1. reaction MoO2(acac)2(g) + 11 H2O2(g) → Mo(s) + 10 CO(g) + 18 H2O(g), acac: acetylacetonate: rev-vdW-DF2 (remark: this method missed its lab check, putting depositions too far uphill) electronic reaction energy -20.60 eV, reaction free energy with each gas at 1 bar (200 °C) -33.06 eV, reaction free energy with each gas at 1 bar (300 °C) -35.45 eV, reaction free energy with each gas at 1 bar (400 °C) -37.80 eV